compound & space group & case & theory & result \\
\hline
AlInS2 & R-3m & - & optB88-vdW & formation energy -1.00 eV atom⁻¹ \\
Pt2CdGa & P4/mmm & - & AM05 & D(E) averaged from about 0.2 eV below to about 0.2 eV above E_F 0.310 states/eV per atom; mean Fermi velocity ⟨v_F⟩ 7.751 10⁵ m/s \\
TaGe & I41/amd & - & mBEEF & D(E) averaged from about 0.2 eV below to about 0.2 eV above E_F 0.715 states/eV per atom; mean Fermi velocity ⟨v_F⟩ 4.776 10⁵ m/s \\
YZrGe & P4/nmm & - & r²SCAN+SOC & formation energy -0.83 eV atom⁻¹ \\
BiSbAs2 & R3m & uniaxial strain ∥ [1-100]: -0.5% & HSEsol & D(E) averaged from about 0.2 eV below to about 0.2 eV above E_F 0.105 states/eV per atom \\
Sr2CuZnO4 & P4/mmm & in the Ba2CuZnO4 lattice & SevenNet-l3i5 (machine-learned potential) & lowest zone-center optical phonon frequency (negative if imaginary) -70.33 cm-1 \\
Hf2TiPt9 & P-3m1 & -0.75% (0001) biaxial strain & DFT (r2SCAN) & lowest zone-center optical phonon frequency (negative if imaginary) 67.98 cm-1 \\
TaMo & C2/m & - & DFT (r2SCAN) & formation energy -0.17 eV atom⁻¹ \\